PbS (lead monosulfide) [Cmcm, No. 63], at 6 GPa | HSE06 | onset of strong absorption (10 per μm) 2.127 eV | reflectance at 589 nm 42.73 % | refractive index at 589 nm 4.732 | refractive index at 193 nm 1.312 | extinction coefficient at 193 nm 2.257 [experimental value: PbS (Fm-3m) at ambient pressure: refractive index = 4.1 (bulk)]
C4H8N10O8 [P-1, No. 2], (010) biaxial strain, ε = -1.6% | r²SCAN+D3(BJ) | energy relative to the unstrained cell 0.489 meV/atom | mean in-plane stress, positive in tension -0.530 GPa